DFT results

At the rVV10 level, Mo2 Se6 Ti1 in P3m1 (biaxially strained by -1% in the (0001) plane) shows a minimum optical phonon frequency ω_min at the Γ point (imaginary modes negative) of 20.00 1/cm.

At the HSE06 level, Al3 Pt2 in I4/mmm shows a minimum optical phonon frequency ω_min at the Γ point (imaginary modes negative) of 80.39 1/cm.

At the BEEF-vdW level, α-Sb2Te3 (shear strain of +1.2% between the [11-20] and [0001] directions) shows a minimum optical phonon frequency ω_min at the Γ point (imaginary modes negative) of 42.41 1/cm.

At the r2SCAN level, Cu2 S2 Sr1 in I4/mmm shows a minimum optical phonon frequency ω_min at the Γ point (imaginary modes negative) of 72.98 1/cm.

According to PBEsol, B1 In4 N1 P4 in R3m has a minimum optical phonon frequency ω_min at the Γ point (imaginary modes negative) of 37.08 1/cm.

At the r2SCAN+rVV10 level, Bi1 Br3 in C2/m (biaxially strained by -0.5% in the (001) plane) shows a minimum optical phonon frequency ω_min at the Γ point (imaginary modes negative) of 35.68 1/cm.

According to PET-OMat-S (machine-learned potential), Ca1 Ir2 Zr2 in I4/mmm has a minimum optical phonon frequency ω_min at the Γ point (imaginary modes negative) of 99.63 1/cm.

At the r2SCAN level, GdVO4 in P4/nbm (-2% uniaxial strain along [110]) shows a minimum optical phonon frequency ω_min at the Γ point (imaginary modes negative) of 105.4 1/cm.